Computed values

Task: estimate the LAK result for antimony (No. 221) (at the r2SCAN equilibrium geometry) (remark: without dispersion, so weakly bound layers or chains may lie too far apart; the lattice has imaginary phonons at 295 K in one or more functionals).
Answer: ballistic-limit conductance per cross-sectional area, current crossing the (001) plane 0.849 ×10¹⁵ S/m², ballistic-limit conductance per cross-sectional area, current crossing the (110) plane 1.02 ×10¹⁵ S/m² and ballistic-limit conductance per cross-sectional area, current crossing the (111) plane 1.13 ×10¹⁵ S/m²

Q: What does LAK give for C15 LaPt₂ (No. 227) (at the r2SCAN equilibrium geometry)?
A: The ballistic-limit conductance per cross-sectional area, current crossing the (001) plane is 0.281 ×10¹⁵ S/m², the ballistic-limit conductance per cross-sectional area, current crossing the (110) plane is 0.295 ×10¹⁵ S/m² and the ballistic-limit conductance per cross-sectional area, current crossing the (111) plane is 0.302 ×10¹⁵ S/m².

Q: What does r2SCAN give for C16 Zr₂Ni (No. 140) (at the r2SCAN equilibrium geometry)?
A: The ballistic-limit conductance per cross-sectional area, current crossing the (001) plane is 0.456 ×10¹⁵ S/m², the ballistic-limit conductance per cross-sectional area, current crossing the (100) plane is 0.520 ×10¹⁵ S/m², the ballistic-limit conductance per cross-sectional area, current crossing the (110) plane is 0.518 ×10¹⁵ S/m², the ballistic-limit conductance per cross-sectional area, current crossing the (101) plane is 0.490 ×10¹⁵ S/m² and the ballistic-limit conductance per cross-sectional area, current crossing the (111) plane is 0.505 ×10¹⁵ S/m².

Task: estimate the r²SCAN + SOC result for Ca₅Pt₃ (No. 140) (at the r2SCAN equilibrium geometry).
Answer: ballistic-limit conductance per cross-sectional area, current crossing the (001) plane 0.234 ×10¹⁵ S/m², ballistic-limit conductance per cross-sectional area, current crossing the (100) plane 0.187 ×10¹⁵ S/m², ballistic-limit conductance per cross-sectional area, current crossing the (110) plane 0.186 ×10¹⁵ S/m², ballistic-limit conductance per cross-sectional area, current crossing the (101) plane 0.221 ×10¹⁵ S/m² and ballistic-limit conductance per cross-sectional area, current crossing the (111) plane 0.212 ×10¹⁵ S/m²

Q: What does HSE06 give for Ba₃Pt₄Al₄ (No. 63) (DFT-r2SCAN optimised structure, b0 < a0 < c0)?
A: The ballistic-limit conductance per cross-sectional area, current crossing the (111) plane is 0.255 ×10¹⁵ S/m².

Q: What does LAK give for HfMo2 (Fd-3m) (remark: not checked against measurements)?
A: The ballistic-limit conductance per cross-sectional area, current crossing the (001) plane is 0.600 ×10¹⁵ S/m², the ballistic-limit conductance per cross-sectional area, current crossing the (110) plane is 0.607 ×10¹⁵ S/m², the ballistic-limit conductance per cross-sectional area, current crossing the (111) plane is 0.594 ×10¹⁵ S/m² and the average Sharvin conductance per unit area over all plane orientations is 0.606 ×10¹⁵ S/m².

Q: What does HSE06 give for CsCl-type TiRu (at the r2SCAN equilibrium geometry)?
A: The ballistic-limit conductance per cross-sectional area, current crossing the (001) plane is 0.346 ×10¹⁵ S/m², the ballistic-limit conductance per cross-sectional area, current crossing the (110) plane is 0.341 ×10¹⁵ S/m² and the ballistic-limit conductance per cross-sectional area, current crossing the (111) plane is 0.344 ×10¹⁵ S/m².

Q: What does LAK give for SrHg₂ (No. 74) (relaxed using the r2SCAN functional, a the shortest axis and c the longest)?
A: The ballistic-limit conductance per cross-sectional area, current crossing the (001) plane is 0.383 ×10¹⁵ S/m², the ballistic-limit conductance per cross-sectional area, current crossing the (100) plane is 0.384 ×10¹⁵ S/m², the ballistic-limit conductance per cross-sectional area, current crossing the (010) plane is 0.371 ×10¹⁵ S/m², the ballistic-limit conductance per cross-sectional area, current crossing the (110) plane is 0.416 ×10¹⁵ S/m², the ballistic-limit conductance per cross-sectional area, current crossing the (101) plane is 0.394 ×10¹⁵ S/m² and the ballistic-limit conductance per cross-sectional area, current crossing the (011) plane is 0.418 ×10¹⁵ S/m².

Q: What does HSE06 give for Ca₅Au₃ (No. 140) (at the r2SCAN equilibrium geometry)?
A: The ballistic-limit conductance per cross-sectional area, current crossing the (001) plane is 0.300 ×10¹⁵ S/m², the ballistic-limit conductance per cross-sectional area, current crossing the (100) plane is 0.320 ×10¹⁵ S/m², the ballistic-limit conductance per cross-sectional area, current crossing the (110) plane is 0.328 ×10¹⁵ S/m², the ballistic-limit conductance per cross-sectional area, current crossing the (101) plane is 0.323 ×10¹⁵ S/m² and the ballistic-limit conductance per cross-sectional area, current crossing the (111) plane is 0.330 ×10¹⁵ S/m².

Q: What does PBEsol give for perovskite-type ScRh₃B (at the r2SCAN equilibrium geometry)?
A: The ballistic-limit conductance per cross-sectional area, current crossing the (001) plane is 0.639 ×10¹⁵ S/m², the ballistic-limit conductance per cross-sectional area, current crossing the (110) plane is 0.597 ×10¹⁵ S/m² and the ballistic-limit conductance per cross-sectional area, current crossing the (111) plane is 0.615 ×10¹⁵ S/m².

Q: What does r²SCAN + SOC give for Ba₂BiSb₂ (No. 71) (relaxed using the r2SCAN functional, a the shortest axis and c the longest) (remark: without dispersion, so weakly bound layers or chains may lie too far apart)?
A: The ballistic-limit conductance per cross-sectional area, current crossing the (001) plane is 0.0550 ×10¹⁵ S/m², the ballistic-limit conductance per cross-sectional area, current crossing the (100) plane is 0.178 ×10¹⁵ S/m², the ballistic-limit conductance per cross-sectional area, current crossing the (010) plane is 0.387 ×10¹⁵ S/m², the ballistic-limit conductance per cross-sectional area, current crossing the (110) plane is 0.273 ×10¹⁵ S/m², the ballistic-limit conductance per cross-sectional area, current crossing the (101) plane is 0.165 ×10¹⁵ S/m² and the ballistic-limit conductance per cross-sectional area, current crossing the (011) plane is 0.313 ×10¹⁵ S/m².

Q: What does PBEsol give for γ-molybdenum monocarbide (No. 187) (at the r2SCAN equilibrium geometry)?
A: The ballistic-limit conductance per cross-sectional area, current crossing the (0001) plane is 0.362 ×10¹⁵ S/m², the ballistic-limit conductance per cross-sectional area, current crossing the (101̄0) plane is 0.455 ×10¹⁵ S/m², the ballistic-limit conductance per cross-sectional area, current crossing the (112̄0) plane is 0.458 ×10¹⁵ S/m² and the ballistic-limit conductance per cross-sectional area, current crossing the (101̄1) plane is 0.466 ×10¹⁵ S/m².